Within DFT (PBEsol), the CsCl-type NiAl Σ3 (111)[1-10] symmetric tilt boundary with interstitial F (areal solute density 1.76 atoms/nm²) (remark: not checked against measurements) is found to have an E_seg at the most stable site vs. the same site type in bulk NiAl (negative if bound) of -1.48 eV.